WMo11 (No. 71), neutral tungsten on the molybdenum site (site 2 of 5), 24-atom supercell, Mo-rich conditions by optB88-vdW (remark: doubtful: it includes the strain energy of another functional's geometry) => E_form 0.02 eV
Ca2Rh (No. 140), neutral missing rhodium atom, 24-atom supercell, Ca-rich conditions by PET-OMAD-S (machine-learned potential) => E_form 0.11 eV
Cs2NaAsBr6 (Fm-3m), neutral Na interstitial, 30-atom cell, from the pure elements by SOGGA11 (remark: doubtful: it includes the strain energy of another functional's geometry) => E_form 1.67 eV
Nb2Pt9Al (No. 123), neutral missing platinum atom (site 1 of 4), 24-atom cell, chemical potentials of the pure elements by PET-OMAD-S (machine-learned potential) => E_form 1.75 eV
Hf2Zr2N3 (No. 2), neutral missing nitrogen atom (next to 3 Hf and 3 Zr), 28-atom cell, chemical potentials of the pure elements by BEEF-vdW (remark: doubtful: it includes the strain energy of another functional's geometry) => E_form 3.41 eV
BaBi2F12 (P-1), neutral F vacancy (site 5 of 6), 30-atom cell, from the pure elements by rVV10 (remark: doubtful: a label or description may not fit the structure that was computed) => E_form 2.04 eV
Zr3TiC2Sn2 (No. 156), neutral tin on the titanium site, 32-atom cell, chemical potentials of the pure elements by MACE-MPA-0 (machine-learned potential) => E_form 3.23 eV
Ca2Rh4InGa3 (P-4m2), neutral Ga vacancy (5-fold site), 30-atom cell, from the pure elements by HSE06 (remark: doubtful: it includes the strain energy of another functional's geometry) => E_form 2.96 eV
ordered Ge0.5Si5.5C (No. 8), neutral missing silicon atom (site 11 of 11), 28-atom cell, chemical potentials of the pure elements by LDA (remark: doubtful: it includes the strain energy of another functional's geometry) => E_form 2.54 eV
Ge7S3Se4 (No. 8), neutral selenium on the sulfur site (site 1 of 3), 42-atom cell, chemical potentials of the pure elements by PBEsol => E_form 0.08 eV
In2Al4N5As (No. 156), neutral missing aluminum atom (site 2 of 4), 48-atom cell, chemical potentials of the pure elements by r2SCAN (remark: doubtful) => E_form 0.58 eV
Ir3Ni5 (No. 65), neutral missing nickel atom (site 2 of 3), 32-atom supercell, Ni-rich conditions by PBEsol => E_form 1.82 eV
TaSn2SSe5 (No. 156), neutral missing selenium atom (site 4 of 5), 36-atom cell, chemical potentials of the pure elements by rVV10 => E_form 1.01 eV
Al4Hf2ZrC6 (No. 160), neutral missing carbon atom (site 3 of 6), 52-atom cell, chemical potentials of the pure elements by HSE06 (remark: doubtful: it includes the strain energy of another functional's geometry) => E_form 0.86 eV
CaLa2In9 (No. 123), neutral missing lanthanum atom, 24-atom cell, chemical potentials of the pure elements by r2SCAN+SOC (remark: doubtful: it includes the strain energy of another functional's geometry) => E_form 3.06 eV
ordered Mg0.75Hg0.25S (No. 65), neutral missing sulfur atom (next to 1 Hg and 5 Mg), 32-atom cell, chemical potentials of the pure elements by r2SCAN+D3(BJ) => E_form 1.98 eV